Simulation summary

With HISS, we obtain for a Si dangling bond (backed by one Ge, one O and one Si) with added H near the interface of SiO2 on Si0.5Ge0.5(001) strained to Si (0.7 Å into the Si0.5Ge0.5 from interface 2) (remark: one site in one model; shallow levels aren't counted; a lower structure may be missing) a sole stable charge state within the Si0.5Ge0.5 band gap of 0.00 e.